Formula & Space group & Functional & Result \\
\hline
FeCuSb & C2/m & r2SCAN & minimum Fe–Cu interatomic distance 2.47 Å; minimum Fe–Sb interatomic distance 2.66 Å \\
Ru$_4$Ta$_3$ & #62 & r2SCAN & minimum Ta–Ru interatomic distance 2.49 Å \\